DFT results

* Ag2AlPd2 (I4/mmm, no. 139): MS-PBEl density of states within about 0.2 eV of the Fermi energy 0.259 states/eV per atom
* Cu2Nb (P6/mmm, no. 191): r2SCAN electrical resistivity at 300 K 10.4 μΩ·cm
* La2Ni2I (P-6m2): r2SCAN cell volume per atom 26.1 Å3/atom
* AlCuIrPd (F-43m, no. 216): MACE-MPA-0 (machine-learned potential) shear modulus (VRH average) 63.44 GPa, modulus of elasticity (Hill average) 171.4 GPa, elastic constant C11 233.0 GPa, elastic constant C12 171.8 GPa, elastic constant C44 102.9 GPa, isotropic Poisson ratio (VRH) 0.351
* Al2PSb (P3m1, no. 156), pressurized to 2 GPa: PBEsol cell volume per atom 23.8 Å3/atom
* PtWZr6 (I4/mmm, no. 139): r2SCAN a-axis length 4.712 angstrom, lattice parameter c 14.95 angstrom, theoretical density 9.270 g/cm3, mean nearest-neighbor separation 2.928 angstrom, minimum first-shell coordination distance d_min of Zr 2.878 angstrom, distance from Zr to its farthest first-shell neighbor 3.842 angstrom
* HfSbTi2 (P4/mmm, no. 123): optB88-vdW E_form -0.28 eV/atom
* CrRu (Pm-3m, no. 221): BEEF-vdW computed bandgap 0.00 eV
* GaV (Cmmm, no. 65): r2SCAN K0 163 GPa
* CuMoNbRu (P2/m, no. 10), in the TaNbRuCu lattice: PBEsol density of states within about 0.2 eV of the Fermi energy 0.812 states/eV per atom, average electron speed at the Fermi level 4.081 10⁵ m/s, orientationally averaged unscreened plasma frequency 5.667 eV, orientationally averaged ρλ figure of merit 7.867 10⁻¹⁶ Ω m²
* cinnabar (mercuric sulfide), (0001) biaxial strain, ε = +2%: PBEsol+D3(BJ) computed Eg^dir 1.501 eV [measured: unstrained HgS (red HgS, P3121): band gap 2.1 eV]
* CaCu2Si2Sr (P4mm, no. 99), in the SrCaIr2Si2 lattice: PBEsol 300 K lattice-scattering resistivity in the basal plane 25.84 μΩ·cm, ρc (phonon-limited, 300 K) 79.28 μΩ·cm, λep 0.448, electronic mean free path ℓ at 300 K 5.292 nm
* Ti3Fe2Zn (P4/mmm), at 7.5 GPa: rMS-RPBEl cell volume per atom 13.1 Å3/atom
* MgO3V (Cmcm, no. 63), (100) biaxial strain, ε = +1.6%: mTASK largest single-site spin moment (m_max) 1.153 Bohr magnetons
* CoMo3 (Immm, no. 71), uniaxial strain ∥ [001]: +1%: PBEsol+DMFT maximum long-time d-shell magnetic moment in the paramagnetic phase 0.906 Bohr magnetons, largest equal-time local magnetic moment of any d shell 1.762 Bohr magnetons, mass enhancement factor 2.049
* Br6CaK2Pb (R3, no. 146): r2SCAN E_form -1.92 eV/atom
* strontium hexafluorotitanate (Fm-3m, no. 225): PBEsol E_form -3.67 eV/atom
* Cl6InSeTl (I-4, no. 82), in the TlInSeBr6 lattice: PBEsol (remark: without LO-TO splitting) ω_max(Γ) 272 cm⁻¹
* Cl2CsRb (P4/mmm, no. 123): SCAN+rVV10 electron effective mass m* 0.36 m_0
* V8CrW3 (C2/m): HSE12s computed bandgap 0.00 eV
* Mo3TaZr2 (P2/m, no. 10): MS-PBEl (remark: doubtful: it includes the strain energy of another functional's geometry) E_form 0.08 eV/atom
* Mo2RuIr5Al4 (I4/mmm): optB88-vdW density of states within about 0.4 eV of the Fermi energy 0.325 states/eV per atom
* RhRuScZr (P4mm, no. 99): HSE12 computed bandgap 0.00 eV
* Pb2S3Sn (Immm, no. 71), (010) biaxial strain, ε = +0.5%: AM05 cell volume per atom 26.0 Å3/atom
* HgPb4S3Se2 (I4mm, no. 107): r²SCAN-L computed bandgap 0.00 eV
* CoFeTa4 (I422, no. 97): HSE06 lowest ω_opt(Γ) (< 0 if imaginary) -139.5 cm⁻¹
* HgSSe2Zn2 (Imm2, no. 44): PET-OMat-S+D3(BJ) (machine-learned potential) E_form -0.52 eV/atom
* Al4S7Sr (C2/c, no. 15): DD-RSH-CAM computed Eg^dir 4.766 eV
* CdInO4Sc (R3m, no. 160): rev-vdW-DF2 cell volume per atom 14.0 Å3/atom
* AlCu2GaO4 (Pmma, no. 51): PBEsol electron effective mass m* 0.54 m_0
* AlGaHg2 (C2/m, no. 12): PBEsol computed bandgap 0.00 eV
* Ga2AlBN4 (R3m): PBEsol K0 215 GPa